{"compound": "Ca-Hf co-doped wurtzite AlN with 8.33% Ca and 8.33% Hf on the cation sites", "system": "zero stress, one Al₄₀Ca₄Hf₄N₄₈ special quasirandom structure (SQS), single-domain", "method": "r2SCAN+rVV10", "remark": "this method missed its lab check", "d33 [pm/V]": 8.9, "d31 [pm/V]": -3.6, "d15 [pm/V]": -3.4, "d33,f (clamped film, along c) [pm/V]": 5.96}
{"compound": "Ca-Ti co-doped wurtzite AlN with 12.5% Ca and 12.5% Ti on the cation sites", "system": "zero stress, one Al₃₆Ca₆Ti₆N₄₈ special quasirandom structure (SQS), single-domain", "method": "DFT-HSE06", "remark": "the same calculation in r2SCAN+rVV10 missed its lab check", "d33 [pm/V]": 9.3, "d31 [pm/V]": -3.5, "d15 [pm/V]": -2.8, "d33,f (clamped film, along c) [pm/V]": 6.24}
{"compound": "polar orthorhombic (Pca21) Hf0.5Zr0.5O2 with In on 3.12% of the cation sites and Ta on 3.12% of the cation sites", "system": "stress-free, one quasi-random Hf15Zr15InTaO64 cell, single domain, axis 1 the long one and 3 along the polarization as counted from fluorite", "method": "DFT (LDA)", "remark": "not checked against measurements", "d33 [pm/V]": -2.9, "d31 [pm/V]": -1.6, "d32 [pm/V]": -2.1, "d15 [pm/V]": -1.9, "d24 [pm/V]": 8.1, "d33,f (clamped film, along c) [pm/V]": -4.21}
{"compound": "polar orthorhombic (Pca21) HfO2 with Y on 12.5% of the cation sites and compensating vacancies on 3.12% of the O sites", "system": "stress-free, one quasi-random Hf28Y4O62 cell, single domain, axis 1 the long one and 3 along the polarization as counted from fluorite", "method": "DFT-HSE06", "remark": "not checked against measurements", "d33 [pm/V]": -0.6, "d31 [pm/V]": 0.3, "d32 [pm/V]": -2.4, "d15 [pm/V]": 2.0, "d24 [pm/V]": 7.3, "d33,f (clamped film, along c) [pm/V]": -1.30}
{"compound": "wurtzite-structure Zn₀.₆₇Mg₀.₃₃O with 12.5% cation-site occupancy by lanthanum and 6.25% charge-compensating metal-site vacancies", "system": "zero stress, one Zn₂₃Mg₁₆La₆O₄₈ special quasirandom structure (SQS), single-domain", "method": "DFT-r2SCAN", "remark": "the same calculation in r2SCAN+rVV10 missed its lab check", "d33 [pm/V]": 14.1, "d31 [pm/V]": -5.4, "d15 [pm/V]": -9.3, "d33,f (clamped film, along c) [pm/V]": 8.76}
{"compound": "ferroelectric Pca21-phase Hf₀.₂₅Zr₀.₇₅O₂ with uncompensated V_O (6.25% of O sites)", "system": "cell and ions relaxed to zero stress, single Zr₂₄Hf₈O₆₀ SQS cell, single-domain state, 1 along the long axis, 3 along P measured from the fluorite phase", "method": "r2SCAN+rVV10", "remark": "not checked against measurements", "d33 [pm/V]": -5.5, "d31 [pm/V]": -1.0, "d32 [pm/V]": -2.6, "d15 [pm/V]": -2.3, "d24 [pm/V]": 7.3, "d33,f (clamped film, along c) [pm/V]": -6.80}
{"compound": "Ga-Y co-doped wurtzite AlN with 16.7% Ga and 16.7% Y on the cation sites", "system": "zero stress, one Al₃₂Ga₈Y₈N₄₈ special quasirandom structure (SQS), single-domain", "method": "DFT-PBEsol", "remark": "the same calculation in r2SCAN+rVV10 missed its lab check", "d33 [pm/V]": 10.1, "d31 [pm/V]": -4.3, "d15 [pm/V]": -4.8, "d33,f (clamped film, along c) [pm/V]": 6.49}
{"compound": "Sc/Nb co-substituted Pca2₁ HfO₂ (Sc on 3.12% of cation sites, Nb on 3.12% of cation sites)", "system": "cell and ions relaxed to zero stress, single Hf₃₀ScNbO₆₄ SQS cell, single-domain state, 1 along the long axis, 3 along P measured from the fluorite phase", "method": "DFT-r2SCAN", "remark": "not checked against measurements", "d33 [pm/V]": -1.5, "d31 [pm/V]": -4.1, "d32 [pm/V]": -1.8, "d15 [pm/V]": -3.5, "d24 [pm/V]": 6.8, "d33,f (clamped film, along c) [pm/V]": -3.14}
{"compound": "ZrO₂ in the polar orthorhombic Pca2_1 structure with Al replacing 12.5% and Ti replacing 6.25% of the cations, charge-balanced by vacancies on 3.12% of the O sites", "system": "cell and ions relaxed to zero stress, single Zr₂₆Al₄Ti₂O₆₂ SQS cell, single-domain state, 1 along the long axis, 3 along P measured from the fluorite phase", "method": "DFT (LDA)", "remark": "not checked against measurements; uncertain, as one strain is very soft", "d33 [pm/V]": -5.4, "d31 [pm/V]": -1.8, "d32 [pm/V]": -1.7, "d15 [pm/V]": -3.5, "d24 [pm/V]": 7.8}
{"compound": "Be-Hf co-doped wurtzite AlN with 16.7% Be and 16.7% Hf on the cation sites", "system": "zero stress, one Al₃₂Be₈Hf₈N₄₈ special quasirandom structure (SQS), single-domain", "method": "DFT-HSE06", "remark": "the same calculation in r2SCAN+rVV10 missed its lab check", "d33 [pm/V]": 14.9, "d31 [pm/V]": -5.4, "d15 [pm/V]": -0.9, "d33,f (clamped film, along c) [pm/V]": 9.51}
{"compound": "w-AlN:Dy with Dy at 8.33% of cation sites", "system": "zero stress, one Al₄₄Dy₄N₄₈ special quasirandom structure (SQS), single-domain", "method": "DFT-r2SCAN", "remark": "the same calculation in r2SCAN+rVV10 missed its lab check", "d33 [pm/V]": 6.8, "d31 [pm/V]": -2.8, "d15 [pm/V]": -2.9, "d33,f (clamped film, along c) [pm/V]": 4.84}
{"compound": "wurtzite AlN with In on 25% of the cation sites, with the dopants filling adjacent basal planes in turn", "system": "stress-free, Al36In12N48 cell, single domain", "method": "DFT-r2SCAN", "remark": "the same calculation in r2SCAN+rVV10 missed its lab check", "d33 [pm/V]": 4.1, "d31 [pm/V]": -2.0, "d15 [pm/V]": -4.8, "d33,f (clamped film, along c) [pm/V]": 3.03}
{"compound": "wurtzite-type Al₀.₇₅Sc₀.₂₅N doped with beryllium on 8.33% of the cation sites and oxygen on 8.33% of the anion sites", "system": "zero stress, one Al₃₂Sc₁₂Be₄N₄₄O₄ special quasirandom structure (SQS), single-domain", "method": "DFT-PBEsol", "remark": "the same calculation in r2SCAN+rVV10 missed its lab check", "d33 [pm/V]": 19.8, "d31 [pm/V]": -6.9, "d15 [pm/V]": -2.3, "d33,f (clamped film, along c) [pm/V]": 12.18}
{"compound": "w-AlN:La with La at 4.17% of cation sites", "system": "zero stress, one Al₄₆La₂N₄₈ special quasirandom structure (SQS), single-domain", "method": "DFT (LDA)", "remark": "the same calculation in r2SCAN+rVV10 missed its lab check", "d33 [pm/V]": 6.8, "d31 [pm/V]": -2.8, "d15 [pm/V]": -4.6, "d33,f (clamped film, along c) [pm/V]": 4.95}
{"compound": "wurtzite AlN with Sr on 4.17% of the cation sites and Hf on 4.17% of the cation sites", "system": "stress-free, one quasi-random Al44Sr2Hf2N48 cell, single domain", "method": "DFT (LDA)", "remark": "the same calculation in r2SCAN+rVV10 missed its lab check", "d33 [pm/V]": 8.3, "d31 [pm/V]": -3.3, "d15 [pm/V]": -3.9, "d33,f (clamped film, along c) [pm/V]": 5.80}
{"compound": "polar orthorhombic HfO₂ with Ce substituting for 12.5% of the cations", "system": "cell and ions relaxed to zero stress, single Hf₂₈Ce₄O₆₄ SQS cell, single-domain state, 1 along the long axis, 3 along P measured from the fluorite phase", "method": "DFT-PBEsol", "remark": "not checked against measurements", "d33 [pm/V]": -2.6, "d31 [pm/V]": -2.3, "d32 [pm/V]": -1.6, "d15 [pm/V]": -1.9, "d24 [pm/V]": 8.1, "d33,f (clamped film, along c) [pm/V]": -3.93}